r2SCAN+rVV10 predicts that the reaction Si-N + CH3OH → Si-OCH3 + H-N of one molecule with one Si-N bond in Si<sub>44</sub>N<sub>62</sub>H<sub>26</sub> model of a-SiN:H with 20% hydrogen content (at one 1.79 Å bond picked for a low transition state and for a low product, with the attacked Si bonded to 1 H and 3 N, and the leaving N to 1 H and 2 Si at angles of 109° and 136° to the bond) (remark: this method missed its lab check on reaction energies; the glass is a bond-switching model; the molecule falls apart with next to no barrier; includes a lasting rearrangement of the glass) has a reaction energy ΔE referenced to the isolated molecule and the bare glass, negative if favorable of -1.31 eV. RPBE//rev-vdW-DF2 gives the reaction Al(C2H5)3Cl* + TiCl3* → Al(C2H5)2Cl* + Ti(C2H5)Cl3* on Al-terminated γ-TiAl(110) (remark: this method puts whole depositions too far uphill; may include the slab's own magnetism) an energy change of the surface reaction, each species adsorbed on its own of -0.36 eV. r2SCAN+rVV10//rev-vdW-DF2 predicts that Mo(C<sub>6</sub>H<sub>6</sub>)<sub>2</sub>* → Mo(C<sub>6</sub>H<sub>6</sub>)* + C<sub>6</sub>H<sub>6</sub>* on Mo(110) (remark: this method puts whole depositions too far uphill) has an energy change of the surface reaction, each species adsorbed on its own of -3.64 eV. RPBE//rev-vdW-DF2 gives the reaction Ti(cyclo[CCHCHCHCH])* → Ti* + cyclo[CCHCHCHCH]* on Si-terminated C54-TiSi2(111) (remark: this method puts whole depositions too far uphill; the surface itself rearranges) an energy change of the surface reaction, each species adsorbed on its own of 1.70 eV. optB88-vdW//r2SCAN+rVV10 gives the reaction Mo(cht)(CO)3 → Mo(cht)(CO)2* + CO (Mo(cht)(CO)3 = tricarbonyl(cycloheptatriene)molybdenum) on AlN(0001), with NH2 on three in four of the top Al atoms and NH3 on the rest (1.00 nm² cell) (remark: not checked against measurements; the polar slab has an unscreened field) an energy change of reaction from isolated reactants to adsorbed products of 0.45 eV, a reaction energy between isolated reactants and isolated products of 0.72 eV and a ΔE<sub>des</sub> (gaseous product) of 0.27 eV. rev-vdW-DF2 predicts that the reaction C6H6* → cyclo[CCHCHCHCHCH]* + H* on Al-terminated Al3Ti(110) (remark: not checked against measurements) has an energy change of the surface reaction, each species adsorbed on its own of 0.46 eV. r2SCAN+rVV10//rev-vdW-DF2 gives the reaction Ta((CH3)3CN)(N(CH3)2)3* → Ta(N(CH3)2)3* + (CH3)3CN* on Al-terminated Al3Ta(110) (remark: this method puts whole depositions too far uphill) an energy change of the surface reaction, each species adsorbed on its own of -0.13 eV. HSE06-D3(BJ)//r2SCAN+rVV10 gives the reaction SnH2* → Sn* + H2(g) (elimination from an adsorbed fragment; the group's H leaves with one of its own H atoms) bridging the two atoms of one dimer (Ge and Ge) on otherwise clean Si(001)-(2×1) with a Ge top layer (2.36 nm² slab cell) (remark: not checked against measurements; the surface rearranged as it relaxed) an E<sub>rxn</sub> to fully separated products of 0.17 eV, an energy change of reaction up to the adsorbed products of 0.05 eV and a desorption energy of the volatile product of 0.12 eV. RPBE//rev-vdW-DF2 gives the reaction HCOOH* → CHOH* + O* on Ru(0001) precovered with 1.3 PhEt per nm² (1.59 nm² cell, PhEt: ethylbenzene) (remark: not checked against measurements; an adsorbed state may be short-lived) an energy change of the surface reaction, each species adsorbed on its own of 0.03 eV. rev-vdW-DF2 predicts that the reaction chain-C6* → 2 CCC* on Si-terminated tetragonal MoSi2(112) (chain-C6: a chain of bare carbon atoms) (remark: not checked against measurements; the surface itself rearranges) has an energy change of the surface reaction, each species adsorbed on its own of 0.54 eV. ωB97M-V//r2SCAN+rVV10 gives the reaction C2F3O2* + H2O → CF3COOH + OH* at a full inhibitor layer of CF3COOH (bound by CF3COOH + NH2* → C2O2F3* + NH3; 3.4 per nm²) on amorphous Si3N4 with 4.3 NH2 and 4.3 NH per nm² (1.16 nm² cell) (remark: r2SCAN+rVV10 missed its lab check on layers' densities and losses; its edge-sharing tetrahedra may be unusually reactive; one patch of a glass that a learned potential made; the slab has a lower form) an energy change of reaction from isolated reactants to adsorbed products of -0.74 eV, a reaction energy between isolated reactants and isolated products of 0.06 eV and a ΔE<sub>des</sub> (gaseous product) of 0.80 eV. optB88-vdW//r2SCAN+rVV10 predicts that the reaction HfCp2Cl2 → Hf(C5H5)2Cl* + Cl* (HfCp2Cl2 = dichlorobis(cyclopentadienyl)hafnium) on Pt(111) (clean surface) (lateral cell area: 1.07 nm²) (remark: not checked against measurements; its electronic state is in doubt) has a ΔE, separated reactants → adsorbed products, annealed surface of -1.08 eV. rev-vdW-DF2 on r2SCAN+rVV10 geometries gives the reaction Si-O + CH3OH → Si-OCH3 + H-O of one molecule with one Si-O bond in glassy SiO<sub>2</sub> (for cleavage of one 1.63 Å bond selected for a low transition-state energy, where the attacked Si has 4 O neighbors and the departing O has 2 Si neighbors, with an Si–O–Si angle of 125°) (remark: the same calculation in r2SCAN+rVV10 missed its lab check on reaction energies; a learned potential made the glass) a reaction energy ΔE referenced to the isolated molecule and the bare glass, negative if favorable of -0.58 eV. r2SCAN+rVV10 gives the reaction Al-O + H2O → Al-OH + H-O of one molecule with one Al-O bond in glassy Zr<sub>2</sub>Al<sub>2</sub>O<sub>7</sub> (one reaction site chosen for a low transition state: 1.75 Å bond, attacked Al 4-fold coordinated by O, leaving O linked to 2 Al and 1 Zr, making angles of 108° and 112° with the bond) (remark: this method missed its lab check on reaction energies; a learned potential made the glass; other bonds change too; the search is unsure in glasses with a metal; the molecule falls apart with no barrier; the attacked bond doesn't fully break) a reaction energy ΔE referenced to the isolated molecule and the bare glass, negative if favorable of -0.49 eV. r2SCAN+rVV10 predicts that the reaction O-H* + BCl3 → O-BCl2* + HCl on amorphous Si<sub>2</sub>N<sub>2</sub>O surface model with NH<sub>2</sub>, OH and NH groups at respective areal densities of 1.7, 3.4 and 3.4 nm⁻² (lateral cell area: 1.18 nm²) (remark: not checked against measurements; its edge-sharing tetrahedra may be unusually reactive; one patch of a glass that a learned potential made; the slab has a lower form) has a reaction energy between isolated reactants and isolated products of -0.81 eV. r2SCAN+rVV10 gives the reaction [C2H5O]* + HfCl4 → Cl* + [C2H5O]HfCl3 at a full inhibitor layer of ethanol (bound by EtOH → C2H5O* + ½ H2; 6.7 per nm²), less one molecule per cell, on W(110) (clean surface) (lateral cell area: 1.48 nm²) (remark: not checked against measurements; the reference layer relaxed to a lower form; the separated products may be too high) a reaction energy between isolated reactants and isolated products of -0.55 eV. rev-vdW-DF2//r2SCAN+rVV10 gives the reaction Hf(NEtMe)4 → HfC12H32N4(H)* (in which the surface's O-H bond parts, with what it took from the surface in brackets; Hf(NEtMe)4 = tetrakis(ethylmethylamido)hafnium) at a full inhibitor layer of bis(dimethylamino)dimethylsilane (bound by SiMe2(NMe2)2 + H* → SiC4H12N* + C2H7N; 1.7 per nm²), less one molecule per cell, on non-crystalline HfO<sub>2</sub> with 6.7 surface OH groups per square nanometer (lateral cell area: 1.19 nm²) (remark: not checked against measurements; a product has no bond to the surface, and might desorb; one patch of a glass that a learned potential made) an energy change of reaction from isolated reactants to adsorbed products of -1.30 eV. optB88-vdW//rev-vdW-DF2 gives the splitting of surface-bound SiH<sub>2</sub>N(C(CH<sub>3</sub>)(NCH<sub>3</sub>))(CH<sub>3</sub>) into surface-bound SiHN(C(CH<sub>3</sub>)(NCH<sub>3</sub>))(CH<sub>3</sub>) and one hydrogen adatom on the (111) face of copper (remark: not checked against measurements) an energy change of the surface reaction, each species adsorbed on its own of 0.31 eV. r2SCAN+rVV10//rev-vdW-DF2 predicts that the TiSi(210) surface reaction SiHBr<sub>3</sub>* → SiBr<sub>3</sub>* + H* (Si-terminated slab, cell edges b < c < a) (remark: not checked against measurements) has an energy change of the surface reaction, each species adsorbed on its own of -0.35 eV. ωB97M-V//r2SCAN+rVV10 gives the reaction [C4H9S]* + MoO2Cl2 → Cl* + [C4H9S]MoO2Cl at a full inhibitor layer of butanethiol (bound by BuSH + OH* → C4H9S* + H2O; 2.7 per nm²) on non-crystalline TiO<sub>2</sub> with 4.1 surface OH groups per square nanometer (lateral cell area: 1.46 nm²) (remark: not checked against measurements; in the adsorbed product the ligand only bridges to the surface; one patch of a glass that a learned potential made) an energy change of reaction from isolated reactants to adsorbed products of -1.32 eV. RPBE//r2SCAN+rVV10 gives the reaction Ta(NMe2)5 → Ta(NMe2)4* + NMe2* (dissociative adsorption) on bare amorphous InGaZnO4 (1.16 nm² slab cell) (remark: not checked against measurements; one patch of a glass that a learned potential made; other bonds change too) an energy change on going from the separated reactants to the product of -0.74 eV. r2SCAN+rVV10//rev-vdW-DF2 gives the reaction Ni(acac)* → Ni* + acac* on Al/Ni-terminated NiAl(110) (acac: acetylacetonate) (remark: this method puts whole depositions too far uphill) an energy change of the surface reaction, each species adsorbed on its own of 0.62 eV. r2SCAN+rVV10//rev-vdW-DF2 gives Al–F bond cleavage in adsorbed Al(N(CH<sub>3</sub>)<sub>2</sub>)F to give adsorbed Al(N(CH<sub>3</sub>)<sub>2</sub>) and F on Al/Rh-terminated RhAl(110) (remark: this method puts whole depositions too far uphill) an energy change of the surface reaction, each species adsorbed on its own of 1.05 eV. optB88-vdW//rev-vdW-DF2 gives the reaction Ir(acac)2* → Ir(CH3C(O)CC(CH3)O)(acac)* + H* on Ir(111) (acac: acetylacetonate) (remark: this method puts whole depositions too far uphill) an energy change of the surface reaction, each species adsorbed on its own of -0.54 eV. RPBE//rev-vdW-DF2 predicts that the reaction Hacac* → acac* + H* on Al/Ir-terminated IrAl(110) (Hacac: acetylacetone (enol), acac: acetylacetonate) (remark: not checked against measurements) has an energy change of the surface reaction, each species adsorbed on its own of -0.43 eV. r2SCAN+rVV10 gives the reaction Si-C + H2 → Si-H + H-C of one molecule with one Si-C bond in H-containing amorphous SiBCN (8 at.% H, simulated as Si<sub>28</sub>B<sub>24</sub>N<sub>54</sub>C<sub>8</sub>H<sub>10</sub>) (at one 1.77 Å bond picked for a low transition state and for a low product, with the attacked Si bonded to 2 N and 1 C, and the leaving C to 1 B and 2 Si at angles of 110° and 117° to the bond) (remark: this method missed its lab check on reaction energies; the glass is a bond-switching model; other bonds change too; this glass's gap and easiest reactions may be those of defects; the attacked bond doesn't fully break) a reaction energy ΔE referenced to the isolated molecule and the bare glass, negative if favorable of -2.02 eV. RPBE//r2SCAN+rVV10 gives the reaction N2(g) → N2* (addition to dangling bonds; one N atom bonds to each site) at an atom of a step's edge and the lower terrace's nearest (bare Si and bare C) on otherwise hydrogen-covered (000-1) face of 4H-SiC with bilayer steps (2.62 nm² slab cell) (remark: not checked against measurements) an energy change on going from the separated reactants to the product of -0.11 eV. optB88-vdW//rev-vdW-DF2 predicts that dissociation of adsorbed SiHF into adsorbed SiH and an adsorbed F atom on Si-terminated MnP-type RhSi(011) (axes b < a < c) (remark: not checked against measurements) has an energy change of the surface reaction, each species adsorbed on its own of -0.01 eV. optB88-vdW//rev-vdW-DF2 predicts that MoOCl<sub>2</sub>(a) → MoCl<sub>2</sub>(a) + O(a) on the Si-terminated (110) face of Mo<sub>3</sub>Si (remark: this method puts whole depositions too far uphill) has an energy change of the surface reaction, each species adsorbed on its own of 0.08 eV. RPBE//rev-vdW-DF2 gives the elementary step CCHCH<sub>2</sub>O* + O* → CCHCHO* + OH* on Co(0001) (remark: not checked against measurements) an energy change of the surface reaction, each species adsorbed on its own of -0.08 eV. r2SCAN+rVV10//rev-vdW-DF2 predicts that the reaction Rh(chd)* + O* → Rh(cyclo[CH2CHCHCHCHCH])* + OH* on Rh(211) (chd: 1,3-cyclohexadiene) (remark: this method puts whole depositions too far uphill; the slab's lower magnetic state isn't used) has an energy change of the surface reaction, each species adsorbed on its own of -0.69 eV. HSE06-D3(BJ)//r2SCAN+rVV10 gives the reaction CH3* + H* → CH4(g) (recombinative desorption) at facing atoms of two dimer rows (Si-CH3 and Si-H) on clean Si(001)-(2×1) apart from the reaction site (2.36 nm² slab cell) (remark: not checked against measurements; a bare dimer is flat rather than buckled in some state; a state with two lone dangling bonds may have a lower, spin-polarized form) an E<sub>rxn</sub> to fully separated products of 1.58 eV, an energy change of reaction up to the adsorbed products of 1.54 eV and a desorption energy of the volatile product of 0.04 eV.